{"formula": "H/Ru(0001) (1 ML, fcc hollow)", "case": "surface Ru atom (bonded to 2 H and 9 Ru, and to O of the adsorbate; level with the adsorbate-free surface's top heavy atom; one of 3 alike) beside intact adsorbed O2, coverage 0.99 per nm²", "xc": "r²SCAN on r²SCAN+rVV10 geometries", "remark": "at best metastable, as a reacted form is lower; a bond of the surface opens", "Bader charge of Ru (ground state) [e]": 0.31, "Bader charge of Ru (with the core hole, counting its charge) [e]": -0.01, "range of the initial-state Ru 3d5/2 shifts over the like atoms (highest less lowest) [eV]": 0.15}